When trigonal AlN2Sc (space group P3m1, no. 156) is calculated with DFT (LDA) (remark: doubtful: it includes the strain energy of another functional's geometry), the E_form is -1.75 eV/atom. We ran DFT-PBEsol on a two-dimensional (2D) nanosheet of Ge2SeSn2Te3 and found that its E_form is -0.08 eV/atom. When alpha-PbF2 (space group Pnma) is calculated with PET-MAD-S 1.6 (machine-learned potential), the E_form is -2.59 eV/atom. As measured, PbF2 (Pnma) has a formation enthalpy of -664 kJ/mol (orthorhombic). We ran DFT-PBEsol on a two-dimensional (2D) nanosheet of As2Sb2SeTe5 and found that its E_form is -0.04 eV/atom. We ran DFT-PBE on In3GaO6 (space group R3) (remark: doubtful: it includes the strain energy of another functional's geometry) and found that its E_form is -1.59 eV/atom. When orthorhombic N2SiZn is calculated with DFT-PBE (remark: doubtful: it includes the strain energy of another functional's geometry), the E_form is -0.77 eV/atom. When ZrTiS2Se2 (space group Pm) is calculated with DFT-PBE (remark: doubtful: it includes the strain energy of another functional's geometry), the E_form is -1.29 eV/atom. We ran DFT-PBEsol on trigonal Cs2GaH6Li (space group P-3m1, no. 164) and found that its E_form is -0.24 eV/atom. We ran rev-vdW-DF2 on hexagonal InLaPt (space group P-62m, no. 189) (remark: doubtful: it includes the strain energy of another functional's geometry) and found that its E_form is -0.96 eV/atom. We ran PBE+D3(BJ) on orthorhombic As2GaIn3Sb2 (space group Pmm2, no. 25) (remark: doubtful: it includes the strain energy of another functional's geometry) and found that its E_form is -0.11 eV/atom. When monoclinic Al3GaInSb5 (space group Cm, no. 8) is calculated with DFT-PBEsol, the E_form is -0.10 eV/atom. When trigonal AlAs2Ga2P (space group P3m1, no. 156) is calculated with PBE+D3(BJ) (remark: doubtful: it includes the strain energy of another functional's geometry), the E_form is -0.38 eV/atom. When tetragonal BaNbO6SrTi (space group P4/nmm, no. 129) is calculated with DFT-PBEsol, the E_form is -3.11 eV/atom. When spinel MgO4Rh2 is calculated with DFT-r2SCAN (remark: doubtful: it includes the strain energy of another functional's geometry), the E_form is -1.49 eV/atom. We ran DFT (LDA) on tetragonal AgGa2LiTe4 (space group I-4, no. 82) (remark: doubtful: it includes the strain energy of another functional's geometry) and found that its E_form is -0.38 eV/atom. We ran PET-OMat-S (machine-learned potential) on ZrTaIr2Si2 (space group Pmn21) and found that its E_form is -0.96 eV/atom.